{"formula": "C2Si3", "sg": "C2/m", "xc": "r2SCAN meta-GGA", "electronic DOS in a window of about ±0.2 eV centered on the Fermi energy [states/eV per atom]": 0.114}
{"formula": "PtAg4Sn", "sg": "C2/m", "xc": "PBEsol+SOC", "remark": "doubtful", "electronic DOS in a window of about ±0.2 eV centered on the Fermi energy [states/eV per atom]": 0.312}
{"formula": "Ga3Al2N4P", "sg": "R3m", "case": "+0.5% biaxial strain parallel to (10-10)", "xc": "DFT (PBEsol)", "electronic DOS in a window of about ±0.2 eV centered on the Fermi energy [states/eV per atom]": 0.068, "E(ε) − E(0) [meV/atom]": 0.636, "average in-plane normal stress (+ tensile, − compressive) [GPa]": 1.621}
{"formula": "La2PdZn", "sg": "Amm2", "xc": "DFT (PBEsol)", "electronic DOS in a window of about ±0.2 eV centered on the Fermi energy [states/eV per atom]": 1.103, "average electron speed at the Fermi level [10⁵ m/s]": 2.320, "shear modulus (VRH average) [GPa]": 10.61, "Hill-averaged Young's modulus [GPa]": 29.85, "Drude plasma energy ħω_p averaged over directions [eV]": 2.657, "direction-averaged resistivity scaling figure of merit (ρ0λ) [10⁻¹⁶ Ω m²]": 18.79}